At the vdW-DF-cx level, Rb₄HCl₂Br (P2/m, #10) shows a volume of 35.3 Å³/atom.

At the vdW-DF2 level, intermetallic CaRhCu₄ (F-43m, #216) shows a density of states within about 0.2 eV of the Fermi level of 0.390 states/eV per atom.

At the PET-OMat-S (machine-learned potential) level, intermetallic HfPd₂Ni (I4/mmm, #139) shows a volume of 15.2 Å³/atom.

At the PET-MAD-S 1.6 (machine-learned potential) level, Cd3HgS2Te2 (P3m1) (at 6 GPa) shows a lowest optical phonon at the zone centre (negative if imaginary) of 14.92 cm⁻¹.

At the HSE06+BSE level, YK₂BiSeS₃ (Pm, #6) shows a refractive index at 589 nm with excitons of 2.934.

According to r2SCAN-L, BaNi₄O₈ (barium nickel oxide) (R-3m, #166) (remark: doubtful: it includes the strain energy of another functional's geometry) has an energy of formation of -1.35 eV/atom.

According to PBEsol, Sr₂NiO₃ (strontium nickel oxide) (Immm, #71) has a longitudinal speed of sound in a polycrystal of 6.037 km/s, a transverse speed of sound in a polycrystal of 3.471 km/s and an elastic Debye temperature of 478.5 K.

At the PBEsol level, CaPd₂Sb (calcium palladium antimonide) (R-3m, #166) shows a calculated band gap of 0.00 eV.